Computed values

An O atom (bonded to 2 Ga and 2 Zn; 2.93 Å from the defect) at an O vacancy (charge 0; the missing O was bonded to 1 In, 1 Ga and 2 Zn; nearest metals Zn at 1.7 Å, In at 1.7 Å, Zn at 1.8 Å, Ga at 2.4 Å and Ga at 3.6 Å) in amorphous In-Ga-Zn oxide (In:Ga:Zn = 1:4:1) was studied in LAK on r2SCAN geometries (remark: such values missed their lab check; a learned potential made the glass), where its quadrupole coupling C_Q of ¹⁷O equals -1.53 MHz.

Within DD-r2SCAN, Ag on Zr's site in monoclinic ZrO2 [P21/c] (net spin 0 μB at charge -1 and 1 μB at charge -2) (remark: such values missed their lab check) is found to have an emission width at 0 K (electron capture at charge -1) of 0.54 eV.

Within PBEsol on rescaled r2SCAN geometries, a free-standing 0.63 nm diameter [100] nanowire of Os2Al3 [I4/mmm] (7 atoms per repeat, as Al4Os3) (remark: functionals differ widely on its moments) is found to have a largest atomic magnetic moment of 0.12 μB, a lowest atomic magnetic moment (negative if opposed to the largest) of 0.00 μB and a net sum of the atomic magnetic moments (per 7-atom cell) of 0.27 μB.

Within PBEsol, non-polar orthorhombic ZrO2 (space group Pbcn) co-doped with 12.5 cat.% Sc and 6.25 cat.% W (fully relaxed, single Zr26Sc4W2O64 SQS) (remark: not checked against measurements) is found to have a shortest edge of the pseudocubic cell of 4.951 Å, a middle edge of the pseudocubic cell of 5.187 Å and a longest edge of the pseudocubic cell of 5.677 Å.

Within DD-r2SCAN, a substitutional iridium impurity at the aluminum site in wurtzite aluminum nitride (total spin moment of 2 μB in the 0 charge state and 3 μB in the -1 charge state) (remark: such barriers missed their lab check, and real ones can be far lower) is found to have a classical capture barrier from the configuration-coordinate curves (electron capture at charge 0) of 1.07 eV, a Marcus capture barrier (electron capture at charge 0) of 1.15 eV and a Marcus capture barrier (hole capture at charge -1) of 1.69 eV.

The etch step SF6(g) → 2 F (each on 1 Ti) + SF4 (on 1 Ti), where the SF4 is held only through its F, with no bond from its S to the surface (SF6 breaking its S-F bond) on clean (100) surface of TiC (surface area of 1.21 nm² per cell) was studied in rev-vdW-DF2//r2SCAN+rVV10 (remark: not checked against measurements), where its adsorption energy before reaction (negative if bound) equals -0.21 eV and its reaction energy (from the separated reactants to the product) equals -3.03 eV.

K on Ga's site in beta-Ga2O3 [C2/m] (octahedral Ga site, charge -2, no free-carrier scattering, 1e20 defects/cm³, 300 K, relaxation-time approximation) was studied in PBEsol (partly with r2SCAN force constants) + T-matrix and Boltzmann transport (remark: the same calculation in r2SCAN missed its lab check on dopants that give free carriers; the defect's scattering is probably a little low), where its phonon frequency (below which 50% of the heat is carried) equals 2.0 THz and its phonon mean free path (below which 50% of the heat is carried) equals 67 nm.

gaseous Sn(iPr)(NMe2) (name: (dimethylamido)(isopropyl)tin) was studied in G0W0@ωB97X-D3(BJ)//ωB97X-D3(BJ), where its binding energy of occupied level 1 (counted from the highest, with levels of like energy grouped) equals 7.8 eV.